Formula, Symmetry, Case, Method, Result
tetragonal AgCuPS4, I-4, "biaxial ε∥ = -4.5%, (001) plane", r²SCAN, lattice constant a 5.663 Å; lattice constant c 9.252 Å; density 3.702 g/cm³; mean distance to the nearest neighbour 2.144 Å; shortest distance from Ag to its first shell of neighbours 2.499 Å; longest distance from Ag to its first shell of neighbours 2.499 Å
rhombohedral Cd4HgS3Te2, R3m, -, r²SCAN, lattice constant a 4.352 Å; lattice constant c 53.41 Å; density 5.696 g/cm³; mean distance to the nearest neighbour 2.626 Å
tetragonal Zn2STe, P-4m2, +1.6% [001] uniaxial strain, r²SCAN, lattice constant a 4.058 Å; lattice constant c 5.818 Å; density 5.034 g/cm³; mean distance to the nearest neighbour 2.449 Å; shortest distance from S to its first shell of neighbours 2.398 Å; longest distance from S to its first shell of neighbours 2.398 Å
monoclinic PrGaSe2, Pm, -, GGA-PBEsol, lattice constant a 4.027 Å; lattice constant b 4.178 Å; lattice constant c 5.743 Å; density 6.751 g/cm³; mean distance to the nearest neighbour 2.656 Å; β of the conventional cell 110.2 °
rhombohedral Pb5Se4Te, R-3m, at 8 GPa, r²SCAN, lattice constant a 4.243 Å; lattice constant c 51.83 Å; density 9.120 g/cm³; mean distance to the nearest neighbour 2.983 Å; shortest distance from Pb to its first shell of neighbours 2.967 Å; longest distance from Pb to its first shell of neighbours 3.107 Å
orthorhombic V5Ni, Cmmm, -, r²SCAN, lattice constant a 4.231 Å; lattice constant b 12.08 Å; lattice constant c 2.980 Å; density 6.836 g/cm³; mean distance to the nearest neighbour 2.495 Å
orthorhombic Ag2GeTe2S, Cmc2_1, -, r²SCAN, lattice constant a 13.21 Å; lattice constant b 7.403 Å; lattice constant c 6.861 Å; density 5.698 g/cm³; mean distance to the nearest neighbour 2.471 Å; shortest distance from Ge to its first shell of neighbours 2.317 Å
triclinic In2GaAlSb3As, P1, "biaxial ε∥ = +1%, (001) plane", r²SCAN, lattice constant a 6.306 Å; lattice constant b 6.308 Å; lattice constant c 7.574 Å; density 5.211 g/cm³; mean distance to the nearest neighbour 2.606 Å; shortest distance from Al to its first shell of neighbours 2.490 Å
triclinic CdHg5S2Se4, P1, -, r²SCAN, lattice constant a 7.450 Å; lattice constant b 7.454 Å; lattice constant c 7.461 Å; density 7.335 g/cm³; mean distance to the nearest neighbour 2.599 Å; shortest distance from Se to its first shell of neighbours 2.663 Å
Ag3Cu, Pm-3m, -, r²SCAN, lattice constant a 3.990 Å; density 10.12 g/cm³; mean distance to the nearest neighbour 2.821 Å
rhombohedral PdPt2Bi2, R-3m, "biaxial ε∥ = +2%, (0001) plane", r²SCAN, lattice constant a 4.283 Å; lattice constant c 20.54 Å; density 13.96 g/cm³; mean distance to the nearest neighbour 2.774 Å; shortest distance from Bi to its first shell of neighbours 2.769 Å; longest distance from Bi to its first shell of neighbours 2.918 Å
In2AlP2As, I-4m2, -, r²SCAN, lattice constant a 4.113 Å; lattice constant c 17.48 Å; density 4.420 g/cm³; mean distance to the nearest neighbour 2.490 Å; shortest distance from In to its first shell of neighbours 2.556 Å; longest distance from In to its first shell of neighbours 2.604 Å